crystal; symmetry; theory; result
Au3GaBi2; P3m1; r2SCAN meta-GGA; average volume per atom 24.2 Å³ per atom
Ca₂PbF₆ (calcium lead fluoride); #71; HSE06 hybrid DFT; "ε∞ 2.44; lowest optic-mode frequency ω_opt,min 85 cm^-1; highest phonon frequency 425 cm^-1"